crystal, symmetry, functional, remark, computed minimum direct energy gap [eV]
Pb6ZnS2Se5, R3m, PBE0, -, 2.480
Cd5Se2Te3, R3m, PBEsol+D3(BJ), doubtful: the gap is so narrow that the bands may be crossed or inverted, 0.116